Relaxed structures from a DFT study of the recoil ejection of SiF3 from the surface of Si0.5Ge0.5(100)-(2×1), with one H on each dimer atom, then modified (added HF: 3.3 per nm²)

They can include metastable forms, forms that only their symmetry keeps from distorting, and reference structures, such as a clean host or a free molecule. Many lattices were held, and may come from another functional. Learned potentials proposed many of the starting structures, and made any amorphous part.

A slab (4 F, 28 Ge, 28 H and 28 Si atoms), relaxed in PBEsol with the first 32 atoms held:
88
Lattice="11.0667 0 0 0 11.0667 0 0 0 26.4" pbc="T T F"
H 3.598 0.842 2.015
H 9.121 0.841 2.006
H 4.704 1.916 2.021
H 10.257 1.954 2.036
H 0.807 3.582 2.037
H 6.372 3.599 2.017
H 1.93 4.685 2.029
H 7.483 4.721 2.046
H 9.133 6.326 2.044
H 3.584 6.371 2
H 4.724 7.489 2.036
H 10.237 7.505 2.044
H 0.831 9.102 2.049
H 6.342 9.119 2.042
H 1.928 10.234 2.017
H 7.467 10.225 2.018
Ge 2.767 0 2.959
Ge 8.3 0 2.959
Si 0 2.767 2.959
Ge 5.533 2.767 2.959
Ge 2.767 5.533 2.959
Si 8.3 5.533 2.959
Si 0 8.3 2.959
Si 5.533 8.3 2.959
Si 1.383 1.383 4.343
Ge 6.917 1.383 4.343
Si 4.15 4.15 4.343
Ge 9.683 4.15 4.343
Si 1.383 6.917 4.343
Si 6.917 6.917 4.343
Ge 4.15 9.683 4.343
Ge 9.683 9.683 4.343
Si 5.53 0.003 5.712
Si 2.742 2.796 5.671
Si 0.032 5.54 5.705
Ge 5.547 5.533 5.731
Si 8.272 8.276 5.695
Ge 0.008 0.028 5.773
Ge 8.336 2.749 5.801
Ge 2.72 8.288 5.757
Ge 4.129 1.395 7.057
Si 1.371 4.143 7.054
Si 6.972 4.196 7.107
Ge 9.662 6.896 7.088
Si 1.362 9.681 7.136
Ge 6.892 9.661 7.1
Si 9.733 1.399 7.21
Ge 4.147 6.92 7.198
Ge 5.59 2.821 8.439
Si 2.763 11.023 8.412
Si 0.101 2.77 8.48
Si 8.282 5.532 8.512
Ge 11.028 8.318 8.538
Ge 8.32 11.042 8.543
Ge 2.726 5.454 8.558
Si 5.53 8.321 8.57
Si 1.511 1.38 9.783
Si 4.134 9.756 9.847
Ge 6.862 1.366 9.925
Ge 9.745 4.149 9.858
Si 6.877 6.874 9.85
Si 9.595 9.61 9.95
Ge 4.188 4.08 9.969
Ge 1.375 6.933 9.97
H 0.582 0.551 10.615
H 10.416 10.444 10.89
Si 5.009 0.448 11.128
Ge 3.279 2.175 11.19
Si 5.392 5.704 11.218
Ge 2.538 8.656 11.247
Ge 8.319 2.766 11.289
Si 0.058 5.464 11.294
Ge 8.079 8.349 11.267
H 1.437 9.714 11.573
H 4.392 6.715 11.702
H 7.028 9.329 11.868
F 1.08 4.428 12.035
H 7.44 3.752 12.116
H 6.067 5.136 12.433
H 10.345 6.12 12.397
H 8.792 7.608 12.429
H 5.376 0.032 12.527
H 2.859 2.491 12.648
H 3.116 8.16 12.598
F 10.999 1.433 12.894
Si 9.411 1.565 13.029
F 8.852 0.069 13.167
F 9.148 2.271 14.439

A slab (4 F, 28 Ge, 28 H and 28 Si atoms), relaxed in RPBE with the first 32 atoms held:
88
Lattice="11.0667 0 0 0 11.0667 0 0 0 26.4" pbc="T T F"
H 3.598 0.842 2.015
H 9.121 0.841 2.006
H 4.704 1.916 2.021
H 10.257 1.954 2.036
H 0.807 3.582 2.037
H 6.372 3.599 2.017
H 1.93 4.685 2.029
H 7.483 4.721 2.046
H 9.133 6.326 2.044
H 3.584 6.371 2
H 4.724 7.489 2.036
H 10.237 7.505 2.044
H 0.831 9.102 2.049
H 6.342 9.119 2.042
H 1.928 10.234 2.017
H 7.467 10.225 2.018
Ge 2.767 0 2.959
Ge 8.3 0 2.959
Si 0 2.767 2.959
Ge 5.533 2.767 2.959
Ge 2.767 5.533 2.959
Si 8.3 5.533 2.959
Si 0 8.3 2.959
Si 5.533 8.3 2.959
Si 1.383 1.383 4.343
Ge 6.917 1.383 4.343
Si 4.15 4.15 4.343
Ge 9.683 4.15 4.343
Si 1.383 6.917 4.343
Si 6.917 6.917 4.343
Ge 4.15 9.683 4.343
Ge 9.683 9.683 4.343
Si 2.744 2.795 5.709
Si 0.04 5.536 5.744
Si 8.272 8.263 5.738
Ge 0.011 0.032 5.82
Ge 5.557 5.525 5.779
Ge 2.719 8.285 5.801
Si 5.531 11.065 5.754
Ge 8.339 2.753 5.855
Ge 4.134 1.394 7.138
Si 1.376 4.146 7.128
Si 6.978 4.194 7.212
Ge 9.66 6.879 7.173
Si 1.364 9.682 7.22
Ge 6.889 9.653 7.181
Si 9.742 1.405 7.295
Ge 4.152 6.918 7.284
Si 2.76 11.021 8.526
Si 0.107 2.781 8.588
Ge 5.593 2.823 8.585
Ge 2.719 5.46 8.69
Si 8.28 5.525 8.659
Si 5.521 8.323 8.701
Ge 11.02 8.317 8.661
Ge 8.322 11.045 8.662
Si 1.513 1.389 9.905
Si 6.86 6.873 10.015
Si 4.115 9.758 9.998
Ge 6.876 1.363 10.118
Ge 9.761 4.131 10.052
Si 9.575 9.6 10.104
Ge 4.182 4.085 10.15
Ge 1.367 6.944 10.16
H 0.574 0.595 10.74
H 10.376 10.415 11.062
Si 5.002 0.428 11.314
Ge 3.259 2.162 11.381
Si 5.398 5.702 11.432
Si 0.048 5.481 11.527
Ge 8.058 8.349 11.466
Ge 2.542 8.673 11.476
Ge 8.363 2.723 11.557
H 4.414 6.699 11.939
H 1.458 9.725 11.865
H 7.016 9.325 12.086
H 7.494 3.721 12.385
F 1.057 4.494 12.371
H 6.071 5.15 12.648
H 10.297 6.151 12.583
H 8.763 7.63 12.649
H 5.343 0.004 12.714
H 2.822 2.446 12.846
H 3.147 8.182 12.823
F 11.029 1.406 13.301
Si 9.428 1.569 13.398
F 8.841 0.079 13.605
F 9.143 2.355 14.778
